Computed values

formula, symmetry, case, method, remark, log10 of the solubility in S atoms per host atom (100 °C), log10 of the solubility in S atoms per host atom (400 °C), log10 of the solubility in S atoms per host atom (800 °C)
Ni3Al, Pm-3m, "interstitial sulfur atom (S_i), under 1 bar of S2, if no compound forms", PBEsol on rescaled r2SCAN geometries, "not checked against measurements; run without spin, though r2SCAN would give the crystal moments", -6.8, -6.5, -6.3
TiC, Fm-3m, "interstitial sulfur atom (S_i), S takes a site of C and pushes that atom out, under 1 bar each of H2S and H2, if no compound forms", PBEsol on rescaled r2SCAN geometries, "not checked against measurements; the lowest interstitial has a host atom off its site, which may take a high barrier to reach; in the undisturbed crystal it would dissolve less, bind to vacancies much more strongly and perhaps move faster", -40.5, -23.3, -15.2